We ran scalar-relativistic r2SCAN on a system of two uncharged Be atoms in free space (lowest-lying state found, rV(r)/(Z_1Z_2) in atomic units) (remark: not checked against measurements) and found that its screening function at r = 0.05 Å is 0.763, its screening function at r = 0.07 Å is 0.693, its screening function at r = 0.1 Å is 0.608, its screening function at r = 0.125 Å is 0.552, its screening function at r = 0.15 Å is 0.505 and its screening function at r = 0.2 Å is 0.425.
When an isolated pair of neutral B and Xe atoms (lowest electronic state found, the interaction energy over the bare nuclei's repulsion) is calculated with scalar-relativistic r2SCAN (remark: not checked against measurements), the screening function at r = 2.8 Å is 5.26e-06 and the screening function at r = 3 Å is -2.18e-05.
When the V–Ag pair (neutral atoms, isolated) (lowest-lying state found, rV(r)/(Z_1Z_2) in atomic units) is calculated with scalar-relativistic r2SCAN (remark: not checked against measurements), the screening function at r = 0.6 Å is 0.0388, the screening function at r = 0.7 Å is 0.0252 and the screening function at r = 0.8 Å is 0.0168.
When the Ne–Rh pair (neutral atoms, isolated) (lowest-lying state found, rV(r)/(Z_1Z_2) in atomic units) is calculated with scalar-relativistic r2SCAN (remark: not checked against measurements), the screening function at r = 1.1 Å is 0.00766, the screening function at r = 1.2 Å is 0.00531, the screening function at r = 1.3 Å is 0.00366, the screening function at r = 1.4 Å is 0.00250, the screening function at r = 1.5 Å is 0.00170 and the screening function at r = 1.6 Å is 0.00116.
When an isolated pair of neutral Sr and Zr atoms (lowest electronic state found, the interaction energy over the bare nuclei's repulsion) is calculated with scalar-relativistic r2SCAN (remark: not checked against measurements), the screening function at r = 0.7 Å is 0.0241, the screening function at r = 0.8 Å is 0.0175, the screening function at r = 0.9 Å is 0.0128 and the screening function at r = 1 Å is 0.00933.
We ran scalar-relativistic r2SCAN on the Cr–Ni pair (neutral atoms, isolated) (lowest-lying state found, rV(r)/(Z_1Z_2) in atomic units) (remark: not checked against measurements) and found that its screening function at r = 1.2 Å is 0.00274, its screening function at r = 1.3 Å is 0.00170, its screening function at r = 1.4 Å is 0.00102, its screening function at r = 1.5 Å is 0.000572, its screening function at r = 1.6 Å is 0.000276 and its screening function at r = 1.8 Å is -4.63e-05.
We ran scalar-relativistic r2SCAN on the H–Ru pair (neutral atoms, isolated) (lowest-lying state found, rV(r)/(Z_1Z_2) in atomic units) (remark: not checked against measurements) and found that its screening function at r = 0.25 Å is 0.229, its screening function at r = 0.3 Å is 0.190, its screening function at r = 0.35 Å is 0.158, its screening function at r = 0.4 Å is 0.129, its screening function at r = 0.45 Å is 0.105 and its screening function at r = 0.5 Å is 0.0855.
We ran scalar-relativistic r2SCAN on an isolated pair of neutral Br and Rh atoms (lowest electronic state found, the interaction energy over the bare nuclei's repulsion) (remark: not checked against measurements) and found that its screening function at r = 0.9 Å is 0.0115, its screening function at r = 1 Å is 0.00788, its screening function at r = 1.1 Å is 0.00535, its screening function at r = 1.2 Å is 0.00360, its screening function at r = 1.3 Å is 0.00239 and its screening function at r = 1.4 Å is 0.00155.
We ran scalar-relativistic r2SCAN on the Cu–Hg pair (neutral atoms, isolated) (lowest-lying state found, rV(r)/(Z_1Z_2) in atomic units) (remark: not checked against measurements) and found that its screening function at r = 0.35 Å is 0.0851, its screening function at r = 0.4 Å is 0.0664, its screening function at r = 0.45 Å is 0.0527, its screening function at r = 0.5 Å is 0.0422, its screening function at r = 0.6 Å is 0.0267 and its screening function at r = 0.7 Å is 0.0172.
We ran scalar-relativistic r2SCAN on an isolated pair of neutral P atoms (lowest electronic state found, the interaction energy over the bare nuclei's repulsion) (remark: not checked against measurements) and found that its screening function at r = 0.9 Å is 0.0255, its screening function at r = 1 Å is 0.0190, its screening function at r = 1.1 Å is 0.0135, its screening function at r = 1.2 Å is 0.00888, its screening function at r = 1.3 Å is 0.00512 and its screening function at r = 1.4 Å is 0.00227.
When the Y–Re pair (neutral atoms, isolated) (lowest-lying state found, rV(r)/(Z_1Z_2) in atomic units) is calculated with scalar-relativistic r2SCAN (remark: not checked against measurements; lacks spin-orbit coupling, which matters here), the screening function at r = 1.8 Å is 4.29e-05, the screening function at r = 2 Å is -7.51e-05 and the screening function at r = 2.2 Å is -0.000133.
We ran scalar-relativistic r2SCAN on the Y–Zr pair (neutral atoms, isolated) (lowest-lying state found, rV(r)/(Z_1Z_2) in atomic units) (remark: not checked against measurements; r2SCAN's free Zr atom has a configuration that isn't the lowest in CCSD(T)) and found that its screening function at r = 1.8 Å is 0.000328, its screening function at r = 2 Å is 2.39e-05, its screening function at r = 2.2 Å is -0.000116 and its screening function at r = 2.4 Å is -0.000174.
When the Ar–Zr pair (neutral atoms, isolated) (lowest-lying state found, rV(r)/(Z_1Z_2) in atomic units) is calculated with scalar-relativistic r2SCAN (remark: not checked against measurements), the screening function at r = 0.25 Å is 0.189, the screening function at r = 0.3 Å is 0.149, the screening function at r = 0.35 Å is 0.121, the screening function at r = 0.4 Å is 0.0982, the screening function at r = 0.45 Å is 0.0785 and the screening function at r = 0.5 Å is 0.0638.
We ran scalar-relativistic r2SCAN on an isolated pair of neutral K atoms (lowest electronic state found, the interaction energy over the bare nuclei's repulsion) (remark: not checked against measurements) and found that its screening function at r = 0.5 Å is 0.0810, its screening function at r = 0.6 Å is 0.0596, its screening function at r = 0.7 Å is 0.0455, its screening function at r = 0.8 Å is 0.0336, its screening function at r = 0.9 Å is 0.0245 and its screening function at r = 1 Å is 0.0185.
When an isolated pair of neutral Ni and Zn atoms (lowest electronic state found, the interaction energy over the bare nuclei's repulsion) is calculated with scalar-relativistic r2SCAN (remark: not checked against measurements), the screening function at r = 0.25 Å is 0.182, the screening function at r = 0.3 Å is 0.142, the screening function at r = 0.35 Å is 0.113, the screening function at r = 0.4 Å is 0.0870, the screening function at r = 0.45 Å is 0.0672 and the screening function at r = 0.5 Å is 0.0527.
We ran scalar-relativistic r2SCAN on the Ar–Hf pair (neutral atoms, isolated) (lowest-lying state found, rV(r)/(Z_1Z_2) in atomic units) (remark: not checked against measurements; lacks spin-orbit coupling, which matters here) and found that its screening function at r = 1 Å is 0.00753, its screening function at r = 1.1 Å is 0.00550, its screening function at r = 1.2 Å is 0.00401, its screening function at r = 1.3 Å is 0.00295, its screening function at r = 1.4 Å is 0.00219 and its screening function at r = 1.5 Å is 0.00162.
When the Cd–Hg pair (neutral atoms, isolated) (lowest-lying state found, rV(r)/(Z_1Z_2) in atomic units) is calculated with scalar-relativistic r2SCAN (remark: not checked against measurements), the screening function at r = 2.6 Å is 1.29e-05, the screening function at r = 2.8 Å is 2.03e-06 and the screening function at r = 3 Å is -2.8e-06.
When the Na–La pair (neutral atoms, isolated) (lowest-lying state found, rV(r)/(Z_1Z_2) in atomic units) is calculated with scalar-relativistic r2SCAN (remark: not checked against measurements; r2SCAN's free La atom has a configuration that isn't the lowest in CCSD(T)), the screening function at r = 2.6 Å is 3.78e-05 and the screening function at r = 2.8 Å is -5.9e-05.
When the Pd–Pt pair (neutral atoms, isolated) (lowest-lying state found, rV(r)/(Z_1Z_2) in atomic units) is calculated with scalar-relativistic r2SCAN (remark: not checked against measurements), the screening function at r = 0.9 Å is 0.00751 and the screening function at r = 1 Å is 0.00510.
When the B–Zn pair (neutral atoms, isolated) (lowest-lying state found, rV(r)/(Z_1Z_2) in atomic units) is calculated with scalar-relativistic r2SCAN (remark: not checked against measurements), the screening function at r = 0.1 Å is 0.488, the screening function at r = 0.125 Å is 0.424, the screening function at r = 0.15 Å is 0.369, the screening function at r = 0.2 Å is 0.279, the screening function at r = 0.25 Å is 0.215 and the screening function at r = 0.3 Å is 0.170.
We ran scalar-relativistic r2SCAN on an isolated pair of neutral Fe and W atoms (lowest electronic state found, the interaction energy over the bare nuclei's repulsion) (remark: not checked against measurements; lacks spin-orbit coupling, which matters here) and found that its screening function at r = 1.6 Å is 8.61e-05, its screening function at r = 1.8 Å is -7.3e-05 and its screening function at r = 2 Å is -0.000131.
We ran scalar-relativistic r2SCAN on the N–Fe pair (neutral atoms, isolated) (lowest-lying state found, rV(r)/(Z_1Z_2) in atomic units) (remark: not checked against measurements) and found that its screening function at r = 0.9 Å is 0.00968, its screening function at r = 1 Å is 0.00543, its screening function at r = 1.1 Å is 0.00258, its screening function at r = 1.2 Å is 0.000701, its screening function at r = 1.3 Å is -0.000545 and its screening function at r = 1.4 Å is -0.00134.
When an isolated pair of neutral Na and Pd atoms (lowest electronic state found, the interaction energy over the bare nuclei's repulsion) is calculated with scalar-relativistic r2SCAN (remark: not checked against measurements), the screening function at r = 1.1 Å is 0.00807, the screening function at r = 1.2 Å is 0.00552, the screening function at r = 1.3 Å is 0.00373, the screening function at r = 1.4 Å is 0.00249, the screening function at r = 1.5 Å is 0.00164 and the screening function at r = 1.6 Å is 0.00106.
When the P–Tl pair (neutral atoms, isolated) (lowest-lying state found, rV(r)/(Z_1Z_2) in atomic units) is calculated with scalar-relativistic r2SCAN (remark: not checked against measurements), the screening function at r = 0.6 Å is 0.0341, the screening function at r = 0.7 Å is 0.0239, the screening function at r = 0.8 Å is 0.0167 and the screening function at r = 0.9 Å is 0.0115.
When an isolated pair of neutral Li and F atoms (lowest electronic state found, the interaction energy over the bare nuclei's repulsion) is calculated with scalar-relativistic r2SCAN (remark: not checked against measurements), the screening function at r = 0.6 Å is 0.0817, the screening function at r = 0.7 Å is 0.0591, the screening function at r = 0.8 Å is 0.0374, the screening function at r = 0.9 Å is 0.0194, the screening function at r = 1 Å is 0.00568 and the screening function at r = 1.1 Å is -0.00432.
When the K–Br pair (neutral atoms, isolated) (lowest-lying state found, rV(r)/(Z_1Z_2) in atomic units) is calculated with scalar-relativistic r2SCAN (remark: not checked against measurements), the screening function at r = 0.2 Å is 0.252, the screening function at r = 0.25 Å is 0.193, the screening function at r = 0.3 Å is 0.150, the screening function at r = 0.35 Å is 0.121, the screening function at r = 0.4 Å is 0.0997 and the screening function at r = 0.45 Å is 0.0811.
We ran scalar-relativistic r2SCAN on the Li–Cs pair (neutral atoms, isolated) (lowest-lying state found, rV(r)/(Z_1Z_2) in atomic units) (remark: not checked against measurements) and found that its screening function at r = 0.1 Å is 0.460, its screening function at r = 0.125 Å is 0.398, its screening function at r = 0.15 Å is 0.350, its screening function at r = 0.2 Å is 0.276, its screening function at r = 0.25 Å is 0.219 and its screening function at r = 0.3 Å is 0.174.
When an isolated pair of neutral Mg and Mn atoms (lowest electronic state found, the interaction energy over the bare nuclei's repulsion) is calculated with scalar-relativistic r2SCAN (remark: not checked against measurements), the screening function at r = 1.6 Å is 0.00233, the screening function at r = 1.8 Å is 0.00147, the screening function at r = 2 Å is 0.000817, the screening function at r = 2.2 Å is 0.000424, the screening function at r = 2.4 Å is 0.000220 and the screening function at r = 2.6 Å is 0.000126.
We ran scalar-relativistic r2SCAN on the Al–Ar pair (neutral atoms, isolated) (lowest-lying state found, rV(r)/(Z_1Z_2) in atomic units) (remark: not checked against measurements) and found that its screening function at r = 0.9 Å is 0.0285, its screening function at r = 1 Å is 0.0224, its screening function at r = 1.1 Å is 0.0170, its screening function at r = 1.2 Å is 0.0126, its screening function at r = 1.3 Å is 0.00922 and its screening function at r = 1.4 Å is 0.00670.
We ran scalar-relativistic r2SCAN on the Y–Xe pair (neutral atoms, isolated) (lowest-lying state found, rV(r)/(Z_1Z_2) in atomic units) (remark: not checked against measurements) and found that its screening function at r = 3.75 Å is 2.65e-06.
When the Sb–Pt pair (neutral atoms, isolated) (lowest-lying state found, rV(r)/(Z_1Z_2) in atomic units) is calculated with scalar-relativistic r2SCAN (remark: not checked against measurements; lacks spin-orbit coupling, which matters here), the screening function at r = 2 Å is -4.41e-05 and the screening function at r = 2.2 Å is -0.000121.
We ran scalar-relativistic r2SCAN on the Te–Ir pair (neutral atoms, isolated) (lowest-lying state found, rV(r)/(Z_1Z_2) in atomic units) (remark: not checked against measurements) and found that its screening function at r = 0.9 Å is 0.00786, its screening function at r = 1 Å is 0.00553 and its screening function at r = 1.1 Å is 0.00390.